Calculated properties

Crystal, Symmetry, Case, Theory, Remark, Result, experiment
silica, "P212121, orthorhombic", -, GLLB-SC, -, average electron effective mass 0.58 m_e, "SiO2 (amorphous): electron mass = 0.5 m_e (film, tunnelling effective mass, thermally grown thin oxide, Fowler-Nordheim tunnelling)"
Ta5Ir4Pd, "P4/mmm, tetragonal", -, GGA-PBEsol, -, atomic volume 16 Å^3/atom, -
Mg2Cu3Si-type Mn2Co3Ge, -, -, GGA-PBEsol, -, magnetization M 1.7 μ_B/atom, -
Rb2KAs, P63/mmc, -, MACE-MPA-0 (machine-learned potential), -, elastic tensor component C44 5.99 GPa; νH 0.289; vL (polycrystal) 2.852 km/s; transverse elastic wave velocity in the polycrystal 1.553 km/s; Debye temperature ΘD from the average sound velocity 149.1 K, -
Sc4Ir2Tl, "R-3m, rhombohedral", -, GGA-PBEsol, -, electronic density of states near the Fermi level (within about 0.2 eV) 0.561 states/eV per atom, -
HfTiPt9In, I4/mmm, -, LDA (VWN), -, electronic density of states near the Fermi level (within about 0.4 eV) 0.417 states/eV per atom, -
Cs2Rb2HgSb2, R-3m, -, r²SCAN, -, average electron effective mass 0.29 m_e, -
PdNi2, "P-3m1, trigonal", -0.75% biaxial strain in the (0001) plane, GGA-PBEsol, doubtful, magnetocrystalline anisotropy energy (positive for an easy axis) 0.080 meV atom⁻¹; magnetocrystalline anisotropy energy density (positive for an easy axis) 1.072 MJ/m³, -
Ti3Mo2Al, "P4/mmm, tetragonal", -, r²SCAN+SOC, -, electronic density of states near the Fermi level (within about 0.2 eV) 0.957 states/eV per atom, -
ordered In0.5Al1.5AsBi, "P3m1, trigonal", on the lattice of InAl3As2Sb2, r²SCAN, -, calculated bandgap energy 0.0 eV, -
NbFe2B4, "Immm, orthorhombic", -, PBEsol+DMFT, -, largest paramagnetic-state d-shell local moment at long times 0.753 μ_B; max. instantaneous d moment 1.835 μ_B; m*/m_band 2.095, -
C4H20Cl6Ir2O6, "P-1, triclinic", "+3% uniaxial strain along [100], other dimensions held", r²SCAN+rVV10+SOC, doubtful, average electron effective mass 4.40 m_e, -